Computed values

When a nearest-neighbor Ta_Hf–Mg_Hf pair in m-hafnia (charge 0, spin 1/2, about C1 symmetry, nucleus: O with 2 Hf at 1.99 to 2.06 Å and 1 Mg at 2.01 Å, 2.77 Å from the atom with the most spin) is calculated with HSE06 (remark: this charge is never the stable one), the ¹⁷O HFC principal value Aii (lowest in magnitude) is -1.02 MHz, the principal component of A(¹⁷O) with the second-largest magnitude is -1.08 MHz, the ¹⁷O principal hyperfine coupling constant (largest in magnitude) is -13.6 MHz and the core-polarisation term of the isotropic ¹⁷O HFCC is 3.26 MHz. We ran HSE06 on a nearest-neighbor Y_Al–La_Al pair in α-aluminum oxide (No. 167) (charge -1, spin 1/2, about C1 symmetry, nucleus: O with 3 Al at 1.78 to 1.97 Å and 1 La at 2.18 Å, 3.19 Å from the atom with the most spin) and found that its ¹⁷O HFC principal value Aii (lowest in magnitude) is -52.9 MHz, its principal component of A(¹⁷O) with the second-largest magnitude is -53.7 MHz, its ¹⁷O principal hyperfine coupling constant (largest in magnitude) is -74.7 MHz and its core-polarisation term of the isotropic ¹⁷O HFCC is 4.32 MHz.